Task: estimate the r2SCAN+U+rVV10 result for Mn2IBrCl2 (R3m).
Answer: bulk modulus B 23 GPa

Task: estimate the DFT (r2SCAN) result for Nb2CoPt5 (Amm2).
Answer: d(log moment)/d(log volume) 0.86 and bulk modulus (K) 253 GPa

Q: What does r2SCAN+rVV10 give for Ba2SrS3 (P-3m1)?
A: The conduction-band effective mass parallel to the ab plane is 0.44 m_e and the c-axis electron effective mass is 0.45 m_e.

Q: What does DFT (r2SCAN) give for La3Pd4Ge4 (Immm)?
A: The La 5d PDOS per atom integrated over occupied states is 2.0, the DOS-weighted average of E − E_F over occupied La 5d states is -2.36 eV, the La 4f PDOS per atom integrated over occupied states is 0.2, the DOS-weighted average of E − E_F over occupied La 4f states is -1.79 eV, the Pd 4d PDOS per atom integrated over occupied states is 9.2 and the DOS-weighted average of E − E_F over occupied Pd 4d states is -3.44 eV.

Q: What does DFT (r2SCAN) give for the 121Sb Mössbauer effect in La8Ga2Sb (C2/m)?
A: The isomer shift at Sb nuclei (InSb standard) is 1.16 mm/s, the Sb Mössbauer quadrupole coupling constant e²qQ is 2.13 mm/s, the principal component of the electric field gradient at the antimony site is -4.87 ×10²¹ V/m² and the (V_xx − V_yy)/V_zz at the Sb site is 0.75.

Task: estimate the DFT (r2SCAN) result for Y2RuSi (P21/m).
Answer: real part of the relative permittivity at 633 nm -3.9 and imaginary part of the relative permittivity at 633 nm 16

Q: What does hybrid DFT (HSE06) give for Sr3CeTi4O12 (Pm)?
A: The largest unsigned sphere-projected magnetic moment among cerium sites is 0.95 Bohr magnetons and the largest unsigned sphere-projected magnetic moment among titanium sites is 0.18 Bohr magnetons.

Task: estimate the DFT (r2SCAN) result for Zr4RhZn3 (P4/mmm).
Answer: abs. cross section per particle volume (small sphere in water, 400–700 nm) 16 μm²/μm³ and abs. cross section per particle volume (small sphere in water, 700–1350 nm) 4.5 μm²/μm³

Task: estimate the DFT (r2SCAN) result for Y2PtB10 (Pbam).
Answer: L* value 68, a* value -2, b* (CIELAB color) 2 and CIELAB chroma C* 3

Task: estimate the DFT (r2SCAN) result for Co2NiSi2 (P4/mbm).
Answer: Co 3d projected DOS at the Fermi level (states/eV per Co atom) 0.68, Ni 3d projected DOS at the Fermi level (states/eV per Ni atom) 0.79 and Si 3p projected DOS at the Fermi level (states/eV per Si atom) 0.16

Q: What does DFT (r2SCAN) give for ScTiCuZn (F-43m)?
A: The magnetization M is 0.4 μ_B/atom.

Task: estimate the DFT (r2SCAN) result for Eu3Ga2P4 (C2/c).
Answer: Bader partial charge averaged over Eu sites 1.39 e, Bader partial charge averaged over Ga sites 0.77 e and Bader partial charge averaged over P sites -1.43 e

Q: What does DFT (r2SCAN) give for Na2SnGe2O6(OH)2 (P-1)?
A: The Ge 4p PDOS per atom integrated over occupied states is 1.0, the centroid of the occupied Ge 4p PDOS (E_VBM = 0) is -3.88 eV, the O 2p PDOS per atom integrated over occupied states is 5.1, the centroid of the occupied O 2p PDOS (E_VBM = 0) is -2.08 eV, the H 1s PDOS per atom integrated over occupied states is 0.3 and the centroid of the occupied H 1s PDOS (E_VBM = 0) is -4.82 eV.

Task: estimate the DFT (r2SCAN) result for Ba2Zn4Ga3Sn (P-4m2).
Answer: 450 nm reflectance 55 %, 550 nm reflectance 53 %, 633 nm reflectance 53 % and 650 nm reflectance 53 %

Q: What does hybrid DFT (HSE06) give for NaPrS2 (R-3m) (remark: 4f levels left out)?
A: The calculated band gap is 3.0 eV.

Q: What does DFT (r2SCAN) give for Y3RuPt2 (Cmmm)?
A: The heat of formation is -1.0 eV/atom.

Task: estimate the DFT (r2SCAN) result for Ti3Ni (Pm-3n).
Answer: Ti–Ti nearest-neighbor distance 2.46 Å and nearest-neighbour bond length d(Ti–Ni) 2.75 Å

Q: What does r2SCAN+U+rVV10 give for CsNiBr4 (C2/m)?
A: The nearest-neighbour bond length d(Ni–Br) is 2.38 Å and the nearest-neighbour bond length d(Cs–Br) is 3.52 Å.

Q: What does hybrid DFT (HSE06) give for Ba5GaIr2O11 (Pnma)?
A: The largest unsigned sphere-projected magnetic moment among iridium sites is 0.58 Bohr magnetons and the largest unsigned sphere-projected magnetic moment among oxygen sites is 0.14 Bohr magnetons.

Q: What does DFT (r2SCAN) give for YFeCuSi2 (I-4m2)?
A: The d(log moment)/d(log volume) is 1.28 and the bulk modulus (K) is 122 GPa.

Task: estimate the DFT (r2SCAN) result for Pr5Ge3C (P63/mcm).
Answer: mass per unit volume 6.57 g cm⁻³

Q: What does DFT (r2SCAN) give for Cs3NbF6 (P-1)?
A: The heat of formation is -3.0 eV/atom.

Task: estimate the r2SCAN+rVV10 result for Cs2SrHgCl6 (Fm-3m).
Answer: calculated E_g (direct) 3.72 eV and calculated band gap in the presence of spin-orbit coupling 3.29 eV

Q: What does r2SCAN+rVV10 give for Ce(IO3)4 (P42/n)?
A: The distance to the convex hull is 0.0 meV per atom, the cohesive energy E_c is 3.55 eV/atom, the mass per unit volume is 5.48 g cm⁻³ and the ΔH_f (incl. SOC) is -0.926 eV/atom.